Simulation summary

Calculations on MnGeF4 [C2/c] with HSE06 hybrid DFT (remark: doubtful: it includes the strain energy of another functional's geometry) yield a formation energy of -2.39 eV/atom.

With r2SCAN+D3(BJ), we obtain for C7H3IN4 [P21] (at 3 GPa) (remark: without LO-TO splitting) a highest zone-center phonon of 3243 cm-1.

Calculations on InGaTa2O8 [Cm] with N12 yield a hole mass (harmonic mean over directions) of 3.149 m_e.

Calculations on CaAuHg3 [I4mm] with HSE06 hybrid DFT yield a density of states within about 0.2 eV of the Fermi level of 0.387 states/eV per atom, an elastic constant C11 of 34.08 GPa, an elastic constant C12 of 51.40 GPa, an elastic constant C13 of 39.87 GPa, an elastic constant C33 of 75.62 GPa and an elastic constant C44 of 12.32 GPa.

Calculations on Au2CdSiSe4 [Pmn21] with MACE-MPA-0+D3(BJ) (machine-learned potential) yield a bulk modulus of 35 GPa.

With r2SCAN meta-GGA, we obtain for CoNiSn2 [P21/m] a mean distance from the Sn site to its 12 nearest neighbours of 2.936 Å.

With r2SCAN meta-GGA, we obtain for Sr3Ca5Ni2S12 [R32] (-0.8% biaxial strain in the (11-20) plane) an electron effective mass of 0.56 m_e.

With r2SCAN meta-GGA, we obtain for Pd5NiGe4 [Pm] (uniaxially strained by -1.5% along [100]) a volume of 15.6 Å³/atom.